Calculated properties

r2SCAN predicts that lithium cerium platinum arsenide (Li₂CePt₂As₂) (R3̄m, #166) has a formation energy of -1.0 eV/atom.

r2SCAN predicts that lanthanum boride (LaB₉) (P3̄m1, #164) has a formation energy of -0.4 eV/atom.